DFT results

| compound | symmetry | case | method | remark | minimum stable charge state [e] |
|---|---|---|---|---|---|
| rhombohedral MoS₂ | - | Y atom occupying a Mo lattice site | DD-RSH-CAM | a charge may not be stable; this method missed its lab check | -3 |
| 3C-SiC | #216 | La atom occupying a C lattice site | HSE06 hybrid DFT | not checked against measurements | 0.00 |
| polar orthorhombic ZrO₂ | - | Co interstitial | r2SCAN with HSE06 band edges | a lower state may be missing; a further charge may be stable | -1 |
| anatase TiO₂ | - | As atom occupying an O lattice site | r2SCAN with HSE06 band edges | a charge may not be stable; a further charge may be stable; this method missed its lab check | -1 |
| monoclinic HfO2 | P21/c | Ir on Hf's site | HSE06 hybrid DFT | - | -3 |